Simulation summary

crystal; symmetry; system; method; result
Li6BeN3; R-3m; -; r2SCAN meta-GGA; "theoretical density 1.65 g cm⁻³; cohesive energy 3.28 eV/atom; D(E_F) 0.09 per eV per atom"
rhombohedral Li2NiOsO6; No. 146; -; r2SCAN+rVV10; "theoretical density 6.40 g cm⁻³; decomposition energy ΔE_d (compound minus competing phases) 23 meV atom⁻¹; cohesive energy 4.85 eV/atom"
CsNiO3; P63/mmc; -; r2SCAN+U; "theoretical density 4.76 g cm⁻³; decomposition energy ΔE_d (compound minus competing phases) 212 meV atom⁻¹; D(E_F) 0.74 per eV per atom"
cubic TiWRu2; No. 225; NM calculation; r2SCAN meta-GGA; "theoretical density 12.29 g cm⁻³; cohesive energy 6.52 eV/atom; D(E_F) 1.64 per eV per atom"
triclinic PdSnF8; No. 2; NM calculation; r2SCAN meta-GGA; "theoretical density 4.87 g cm⁻³; cohesive energy 3.36 eV/atom"
cubic NaCdP; No. 216; -; r2SCAN meta-GGA; "theoretical density 4.26 g cm⁻³; cohesive energy 2.26 eV/atom"
monoclinic LiCrMoF6; No. 15; -; DFT (PBE); "theoretical density 3.97 g cm⁻³; cohesive energy 4.47 eV/atom"
trigonal Li2TiN2; No. 164; -; r2SCAN meta-GGA; "theoretical density 3.41 g cm⁻³; cohesive energy 4.71 eV/atom"